At the ωB97M-V without VV10//ωB97X-D3(BJ) level, gaseous Pt(CO)2(NCMe) (name: (acetonitrile)dicarbonylplatinum) shows a μ$_{tot}$ of 2.34 D.

At the ωB97X-D3(BJ) level, gaseous Ru(OSiF(OSiH3)2)Cp(CO)2 shows a μ$_{tot}$ of 5.90 D.

At the ωB97X-D3(BJ) level, gaseous Zr(CH3O)3Cl shows a μ$_{tot}$ of 3.90 D.

At the ωB97X-D3(BJ) level, gaseous SiHBrI2 shows a μ$_{tot}$ of 0.58 D.

According to ωB97X-D3(BJ), gaseous In(CH3S)(CH3)2 has a μ$_{tot}$ of 2.33 D.

According to ωB97X-D3(BJ), gaseous Rh(CH3CH2O)(chd) (chd: 1,3-cyclohexadiene) has a μ$_{tot}$ of 2.69 D.

According to ωB97X-D3(BJ), gaseous CoH2(SiHCl2)(PF3)3 has a μ$_{tot}$ of 2.70 D.

At the ωB97X-D3(BJ) level, gaseous Ru(NH2)3Cl shows a μ$_{tot}$ of 4.42 D.

According to ωB97X-D3(BJ), gaseous SiHCl2SCH3 has a μ$_{tot}$ of 1.24 D.

At the ωB97M-V without VV10//ωB97X-D3(BJ) level, gaseous YCp2(SiH3) (name: bis(cyclopentadienyl)(silyl)yttrium) shows a μ$_{tot}$ of 4.80 D.

According to ωB97X-D3(BJ), gaseous Zr(CH3N(CH3)NH)Cl3 has a μ$_{tot}$ of 6.02 D.

At the ωB97X-D3(BJ) level, gaseous Ta((CH3)3CN)(N(CH3)2)2(CH3O) shows a μ$_{tot}$ of 0.84 D.